Compound; Space group; System; Method; Remark; E_f [eV]
Zn2CdS2Te; P3m1, trigonal; neutral vacancy on the Zn sublattice (V_{Zn}) (next to 3 S and 1 Te), 24-atom host supercell, chemical potentials taken from the elemental phases; DFT-HSE06; doubtful: it includes the strain energy of another functional's geometry; 3.7
Hf2TaS2Se4; P3m1; neutral Se vacancy (site 4 of 4), 36-atom cell, from the pure elements; rVV10; -; 2.1
ScGaAlN3; P63mc; neutral Sc-on-Ga antisite, 36-atom cell, from the pure elements; SevenNet-0 (machine-learned potential); -; -2.4
Bi2AuPt; R-3m, rhombohedral; neutral vacancy on the Bi sublattice (V_{Bi}), 28-atom host supercell, chemical potentials taken from the elemental phases; DFT-HSE06; doubtful: it includes the strain energy of another functional's geometry; 1.2
NbTi4C3N2; R-3m, rhombohedral; neutral antisite C on the N sublattice (C_{N}), 40-atom host supercell, chemical potentials taken from the elemental phases; DFT-HSE06; doubtful: it includes the strain energy of another functional's geometry; 1.5
CoPtNi6; P-6m2; neutral Ni vacancy (site 2 of 2), 24-atom cell, from the pure elements; DFT (LDA); doubtful: it includes the strain energy of another functional's geometry; 2.1
NiPtCoSi6; P3m1, trigonal; neutral vacancy on the Pt sublattice (V_{Pt}), 36-atom host supercell, chemical potentials taken from the elemental phases; DFT-r2SCAN; doubtful; 3.2
AlAuSc; P-62c, hexagonal; neutral vacancy on the Al sublattice (V_{Al}), 36-atom host supercell, chemical potentials taken from the elemental phases; DFT-r2SCAN; doubtful: it includes the strain energy of another functional's geometry; 2.0
Cu3KRb2As2; R-3m, rhombohedral; neutral vacancy on the Rb sublattice (V_{Rb}), 32-atom host supercell, chemical potentials taken from the elemental phases; DFT (LDA); doubtful: it includes the strain energy of another functional's geometry; 1.4
Zn5SSe2Te2; Cm; neutral Te interstitial, 30-atom cell, from the pure elements; SevenNet-0 (machine-learned potential); -; 1.9
Ba3Hg10In; C2/m; neutral Ba vacancy (18-fold site), 28-atom cell, from the pure elements; r²SCAN+SOC; doubtful: it includes the strain energy of another functional's geometry; 2.7
La2BiTe; I41/amd; neutral Bi-on-Te antisite, 32-atom cell, from the pure elements; SevenNet-0 (machine-learned potential); -; 1.1
Al2Ga3BAs6; P3m1, trigonal; neutral antisite B on the Ga sublattice (B_{Ga}) (site 1 of 3), 48-atom host supercell, chemical potentials taken from the elemental phases; SevenNet-0+D3(BJ) (machine-learned potential); -; 1.3
NiCo3Fe4B4; Amm2, orthorhombic; neutral vacancy on the Fe sublattice (V_{Fe}) (site 2 of 3), 36-atom host supercell, chemical potentials taken from the elemental phases; DFT-HSE06; doubtful: it includes the strain energy of another functional's geometry; 1.9
BiAg14Au; Amm2, orthorhombic; neutral vacancy on the Ag sublattice (V_{Ag}) (site 2 of 7), 32-atom host supercell, chemical potentials taken from the elemental phases; DFT-PBEsol; -; 1.1
Au2PtY; I-4m2, tetragonal; neutral antisite Pt on the Y sublattice (Pt_{Y}), 36-atom host supercell, chemical potentials taken from the elemental phases; PET-OMat-S (machine-learned potential); -; 3.1